film of HfN(100) on CuAu3(100) by r²SCAN+rVV10 -> work of separation per unit area 2.59 J m⁻², minimum atom–atom distance between film and substrate 2.76 Å, contact potential across the interface -2.89 eV
film of Ga4GeO8(001) on tetragonal GeO2(110) by r²SCAN+rVV10 -> work of separation per unit area 2.30 J m⁻², minimum atom–atom distance between film and substrate 1.89 Å, interfacial dipole energy -0.708 eV
film of Cr2O3(01-12) on ZnGa2S4(100) by r²SCAN+rVV10 -> work of separation per unit area 0.478 J m⁻², minimum atom–atom distance between film and substrate 2.41 Å, interfacial dipole energy 0.445 eV
film of Au(111) on ZnSiO3(100) by r²SCAN+rVV10 (remark: this method failed a lab check: work of separation) -> work of separation per unit area 0.974 J m⁻²
P63/mmc Mg(0001) on P21/c Ba3P14(011) by r²SCAN+rVV10 (remark: this method failed a lab check: work of separation) -> work of separation per unit area 0.344 J m⁻²
film of Pt2Si(112) on NdGa2(10-11) by r²SCAN+rVV10 -> work of separation per unit area 2.63 J m⁻², minimum atom–atom distance between film and substrate 2.50 Å, contact potential across the interface 1.45 eV
film of TiAl(101) on RuGa2(001), fit 2 by r²SCAN+rVV10 (remark: this method failed a lab check: work of separation) -> work of separation per unit area 3.90 J m⁻²
film of Sc2C(0001) on BaCu2O2(100) by r²SCAN+rVV10 (remark: this method failed a lab check: work of separation) -> work of separation per unit area 3.79 J m⁻²
film of MgAg(100) on Ti4O5(001) by r²SCAN+rVV10 -> work of separation per unit area 1.21 J m⁻², minimum atom–atom distance between film and substrate 2.56 Å, contact potential across the interface 2.17 eV
film of Ho2O2Se(01-11) on CaHCl(001) by r²SCAN+rVV10 -> work of separation per unit area 0.552 J m⁻², minimum atom–atom distance between film and substrate 2.83 Å, interfacial dipole energy 0.0588 eV
film of NdGa2(0001) on hexagonal CdSe(0001)B, fit 3 by r²SCAN+rVV10 (remark: this method failed a lab check: work of separation) -> work of separation per unit area 2.47 J m⁻²
Fm-3m Co2FeSi(111) on P-6m2 WC(10-10), fit 4 by r²SCAN+rVV10 -> work of separation per unit area 5.08 J m⁻², minimum atom–atom distance between film and substrate 1.88 Å, contact potential across the interface -0.847 eV
film of Sr3P4(110) on Cu2ZnSiS4(010), fit 2 by r²SCAN+rVV10 -> work of separation per unit area 0.763 J m⁻², minimum atom–atom distance between film and substrate 2.23 Å, interfacial dipole energy -0.861 eV
Pm-3m VTc(110) on P63/mmc Ru(10-10), fit 4 by r²SCAN+rVV10 -> work of separation per unit area 5.89 J m⁻², minimum atom–atom distance between film and substrate 2.20 Å, contact potential across the interface -0.132 eV
film of KBr(100) on BaSnO3(100) by r²SCAN+rVV10 -> work of separation per unit area 0.430 J m⁻², minimum atom–atom distance between film and substrate 2.79 Å, interfacial dipole energy -0.714 eV
R-3m B6As(10-11) on C2/m SrBi2O4(100) by r²SCAN+rVV10 -> work of separation per unit area 0.986 J m⁻², minimum atom–atom distance between film and substrate 1.41 Å, interfacial dipole energy 2.99 eV
film of Sn(110) on Ti2GaC(0001) by r²SCAN+rVV10 -> work of separation per unit area 3.22 J m⁻², minimum atom–atom distance between film and substrate 2.76 Å, contact potential across the interface -0.300 eV
Fd-3m Bi2Ir2O7(111) on P-3m1 HfS2(0001) by r²SCAN+rVV10 (remark: this method failed a lab check: work of separation) -> work of separation per unit area 0.982 J m⁻²
film of Ti2O3(01-12) on α-W(110), fit 2 by r²SCAN+rVV10 -> work of separation per unit area 2.69 J m⁻², minimum atom–atom distance between film and substrate 2.11 Å, contact potential across the interface -2.03 eV
film of GdTaO4(11-1) on monoclinic HfO2(11-1) by r²SCAN+rVV10 -> work of separation per unit area 2.09 J m⁻², minimum atom–atom distance between film and substrate 1.93 Å, interfacial dipole energy -0.301 eV
Pnma LaYO3(110) on P63/mmc LiNbO2(0001) by r²SCAN+rVV10 -> work of separation per unit area 1.40 J m⁻², minimum atom–atom distance between film and substrate 1.78 Å, interfacial dipole energy 0.431 eV
film of SrNb2O6(010) on Cu2SnS3(010) by r²SCAN+rVV10 -> work of separation per unit area 0.710 J m⁻², minimum atom–atom distance between film and substrate 2.04 Å, interfacial dipole energy -0.331 eV
film of HfSi(210) on Ca4P2O(001) by r²SCAN+rVV10 (remark: this method failed a lab check: work of separation) -> work of separation per unit area 1.16 J m⁻²
film of W2B(001) on α-W(110) by r²SCAN+rVV10 -> work of separation per unit area 6.50 J m⁻², minimum atom–atom distance between film and substrate 2.60 Å, contact potential across the interface 0.0975 eV
P-3m1 MgI2(0001) on Fd-3m Ge(111), fit 2 by r²SCAN+rVV10 -> work of separation per unit area 0.253 J m⁻², minimum atom–atom distance between film and substrate 3.64 Å, interfacial dipole energy -0.565 eV
film of cubic ZnS(110) on LaGaO3(001) by r²SCAN+rVV10 -> work of separation per unit area 1.25 J m⁻², minimum atom–atom distance between film and substrate 2.01 Å, interfacial dipole energy 1.16 eV
film of Ni(100) on monoclinic BiVO4(010) by r²SCAN+rVV10 (remark: this method failed a lab check: work of separation) -> work of separation per unit area 1.79 J m⁻²
film of Sr2ZnN2(001) on CaS(100), fit 2 by r²SCAN+rVV10 -> work of separation per unit area 0.864 J m⁻², minimum atom–atom distance between film and substrate 2.59 Å, interfacial dipole energy -2.25 eV
film of YGa2(11-20) on Mg3BN3(10-10) by r²SCAN+rVV10 (remark: this method failed a lab check: work of separation) -> work of separation per unit area 1.21 J m⁻²
F-43m CdS(100) on Fm-3m SrO(100) by r²SCAN+rVV10 -> work of separation per unit area 0.831 J m⁻², minimum atom–atom distance between film and substrate 2.20 Å, interfacial dipole energy 1.68 eV
film of InAs(110) on TiO2(110) [P42/mnm] by r²SCAN+rVV10 -> work of separation per unit area 0.235 J m⁻², minimum atom–atom distance between film and substrate 1.80 Å, interfacial dipole energy -1.05 eV
film of MgTe2O5(001) on InP(110) by r²SCAN+rVV10 -> work of separation per unit area 0.349 J m⁻², minimum atom–atom distance between film and substrate 2.28 Å, interfacial dipole energy -0.629 eV